Formula & Space group & Theory & Remark & Result \\
\hline
Ca2MnPt4Ga3 & P-4m2, no. 115 & DFT-r2SCAN & metallic, and in good metals electrons carry most of the heat & Pugh ratio (K/G) 3.15; compressional wave velocity 4.05 km/s; sound velocity v_T (shear mode) 1.91 km/s; Debye sound velocity v_D 2.15 km/s; Debye temperature θ_D 242 K; minimal lattice thermal conductivity (k_min) 0.62 W/(m K) \\
ScPdPt6 & P4/mmm, no. 123 & DFT-r2SCAN & - & mean atomic volume 15.5 Å³ per atom \\